Ta2Sn3Se10 (space group P-1, No. 2), neutral Se-site vacancy (site 2 of 5), simulation box of 30 atoms by vdW-DF-cx (remark: doubtful: the average over energy may be far from the value at the Fermi level itself, and can even change the other way) => average DOS within approximately ±0.4 eV of the Fermi level 0.234 states/eV per atom
Ga4Se3S (space group Pmc21), neutral Ga vacancy (site 3 of 4), 32-atom cell, from the pure elements by r2SCAN+rVV10 => energy of formation 2.72 eV
Ni2PtF8, (001) slab, ~8 Å thick, indexed on the ordered crystal's axes by AM05 (remark: not the ground state) => CBM depth below vacuum 6.37 eV
Zr3NbCu2 (space group P4/mmm, No. 123), neutral Nb-site vacancy, simulation box of 24 atoms by SOGGA11 => average DOS within approximately ±0.4 eV of the Fermi level 1.190 states/eV per atom
In4AlAs3Sb2 (11-20) (space group R3m, No. 160), 6.5 Å thick by DFT (PBEsol) => specific surface energy 0.50 J/m^2
TiTa5W6 (space group Immm), (001) surface, 20.3 Å film by vdW-DF2 => work function Φ 4.45 eV
BaMgAg (100) (space group P4/nmm, No. 129), 7.0 Å thick by DFT (r2SCAN) => calculated band gap 0.00 eV
BaYPt2P2 (space group P-3m1), (11-20) surface, 10.3 Å film by r2SCAN+D3(BJ)-ATM+SOC => work function Φ 3.50 eV
WMoGeSi3 (010) (space group Cmcm, No. 63), 7.9 Å thick by HISS => calculated band gap 0.00 eV
Ag7Cu3 (110) (space group P4mm, No. 99), 4.0 Å thick by r2SCAN+SOC => average DOS within approximately ±0.2 eV of the Fermi level 0.314 states/eV per atom
Cu2AlTeSe2 (110) (space group Cmc21, No. 36), 11.9 Å thick by DFT (r2SCAN) => work function Φ 5.43 eV
MnGa12 (space group Im-3), (001) surface, 3.7 Å film by HSE12s => total magnetic moment per atom 0.34 Bohr magnetons per atom
CsK2Cl3 (space group Immm, No. 71) by DFT (PBEsol) => electron effective mass m* 0.43 m_0
CaAu3Sn3 (110) (space group P21/m, No. 11), 8.0 Å thick by DFT (r2SCAN) => work function Φ 3.98 eV
Hf2Co2Pt2ZnAl (space group P-4m2, No. 115), neutral Co-site vacancy, 32-atom simulation cell, with respect to the elemental phases by SevenNet-0 (machine-learned potential) => energy of formation 0.23 eV
BaCuSi (001) (space group P213, No. 198), 6.5 Å thick by r2SCAN+SOC => work function Φ 2.76 eV
Y3TaO7 (space group Cmcm, No. 63), Hf at the Ta position, 1-in-4 replacement by HLE16 (remark: doubtful: the moment doesn't fit the electron count, so bands are partly filled on this k-mesh) => total spin moment m_s of the cell 0.707 Bohr magnetons, maximum local spin moment 0.161 Bohr magnetons
CoPtCu (110) (space group P4mm, No. 99), 7.6 Å thick by r2SCAN+rVV10 => calculated band gap 0.00 eV
InGeTe2 (space group R-3m), (11-20) surface, 8.5 Å film by DFT-LDA => work function Φ 4.65 eV
CsIBr2 (11-20) (space group R-3m, No. 166), 6.4 Å thick by DFT (PBEsol) => ionization energy 6.15 eV
Au3Ag2In2 (space group C2/m), (100) surface, 17.7 Å film by DFT (PBEsol) => average DOS within approximately ±0.2 eV of the Fermi level 0.325 states/eV per atom
MgAu7Al2 (110) (space group I4/mmm, No. 139), 8.5 Å thick by hybrid DFT (HSE06) => calculated band gap 0.00 eV
Hf2InN (space group R3m), neutral Hf-on-In antisite, 28-atom cell, from the pure elements by r2SCAN+D3(BJ)-ATM => energy of formation 0.80 eV
NaCd4As3 (space group R-3m), Al substituting for Cd (3-fold site), 1 in 16 by hybrid DFT (HSE06) (remark: doubtful: it includes the strain energy of another functional's geometry) => substitution energy 0.16 eV